Calculated properties

B diffusion along the coherent interface of Rh(111) with Ru(0001) (CSL-type match of 1:1 surface cells, in-plane rotation 0°, Ru strain -0.6% and -0.6%) was studied in RPBE (remark: the same calculation in r2SCAN missed its lab check; an idealized interface), where its energy of substitutional B above the most favourable B configuration there equals 1.31 eV and its energy penalty for interstitial occupancy by B relative to its most stable state there equals 0.00 eV. B diffusion along the Σ3 (110) twist grain boundary in bcc Mo was studied in DFT-r2SCAN (remark: this method missed its lab check), where its energy of substitutional B above the most favourable B configuration there equals 1.03 eV and its energy penalty for interstitial occupancy by B relative to its most stable state there equals 0.00 eV. Within DFT-PBEsol, diffusion of B along the (11-24)[1-100] symmetric tilt GB in hcp Ru (remark: the same calculation in r2SCAN missed its lab check) is found to have an energy of substitutional B above the most favourable B configuration there of 1.52 eV and an energy penalty for interstitial occupancy by B relative to its most stable state there of 0.00 eV. Within RPBE, grain boundary diffusion of B along the Σ5 (310)[001] symmetric tilt grain boundary in fcc Rh (remark: the same calculation in r2SCAN missed its lab check) is found to have an energy of substitutional B above the most favourable B configuration there of 1.30 eV and an energy penalty for interstitial occupancy by B relative to its most stable state there of 0.00 eV.